Calculated properties

Formula & Case & Method & Remark & Fundamental frequency in the Morse oscillator model [1/cm] \\
\hline
α-cristobalite SiO$_2$(101) surface with 4.9 NH$_2$/nm² & band of the symmetric N-H stretch of weakly hydrogen-bonded NH2 bonded to Si (2 modes per cell) at the reacting site after the step N-H* + HfCl4 → N-HfCl3* + HCl, 1.6 nm² surface cell & r²SCAN+rVV10 & such values missed their lab check in r2SCAN+rVV10; one of several forms of this termination; the product may have lower forms; rough for a hydrogen-bonded group & 3303 \\